Simulation summary

C4H2Cl2N4O2 (C2/c) was studied in r2SCAN+rVV10 with HSE06 band edges (remark: Its two limits cross in one growth, so at every Fermi level some native defect's formation energy is below zero, and by these energies the crystal would disorder or decompose in that growth), where its Fermi-level limit for hole doping measured upward from the top of the valence band equals 2.45 eV and its n-type pinning energy below the conduction band minimum equals 3.09 eV.